Simulation summary

We ran r2SCAN meta-GGA on Er2Mg3Ru (space group P4/mmm) and found that its states at the Fermi level is 0.41 per eV per atom.